Calculations on Hf2TaVC4 (space group Cmmm) with PBEsol+DMFT yield a largest long-lived d-shell local moment in the paramagnetic state of 0.324 Bohr magnetons, a maximum short-time (τ = 0) d-shell moment of 1.790 Bohr magnetons and a quasiparticle mass renormalisation of 1.203. With r²SCAN, we obtain for Cs3AuI2 (space group I4/mmm) a harmonic mean of the directional hole effective masses of 1.392 m_e. Calculations on Zr3SSe5 (space group P3m1) (+2% biaxial strain in the (0001) plane, other dimensions held) with r2SCAN+D3(BJ) yield a mean nearest-neighbour distance of 2.678 Å, a d_min(Zr–first shell) of 2.587 Å and a maximum distance from Zr to its first-shell neighbors of 2.718 Å. Calculations on Ag2Cu3Zn (space group P4/mmm) with LAK (remark: doubtful: it includes the strain energy of another functional's geometry) yield a heat of formation of 0.10 eV per atom. With HSE12, we obtain for MnGeAl (space group P4/nmm) (on the lattice of MnCoAl) a DOS within ~0.2 eV of EF of 0.247 states/eV per atom. Calculations on W2Ti2S7Se (space group P3m1) (-1.5% biaxial strain in the (0001) plane) with HSEsol yield a calculated bandgap of 0.00 eV. Calculations on Mg3Pb4S7 (space group R-3m) (+2.25% uniaxial strain along [0001]) with PET-MAD-S 1.6 (machine-learned potential) (remark: without LO-TO splitting) yield a top zone-centre optical mode of 331 cm^-1. Calculations on Br2ICl (space group C2/m) (+3% biaxial strain in the (001) plane, other dimensions held) with HSE06+D3 yield a softest optical mode frequency at q = 0 (negative if unstable) of -89.17 cm^-1. With PBEsol, we obtain for InGa2AlAs4 (space group P-4m2) an atomic volume of 24.1 Å3/atom. With PBEsol, we obtain for V2Ni (space group Fmmm) a DOS within ~0.2 eV of EF of 0.987 states/eV per atom, a mean carrier speed at the Fermi energy of 3.399 10⁵ m/s, a shear modulus (VRH average) of 74.61 GPa, a VRH Young's modulus of 200.7 GPa, a polycrystalline Poisson's ratio ν (Hill average) of 0.345 and a polycrystalline longitudinal sound velocity of 6.506 km s⁻¹. With HSE12s, we obtain for VNi (space group P2_1/m) (+1.6% uniaxial strain along [010], other dimensions held) a calculated bandgap of 0.00 eV. With r²SCAN, we obtain for ScNi4Ga (space group F-43m) a heat of formation of -0.42 eV per atom.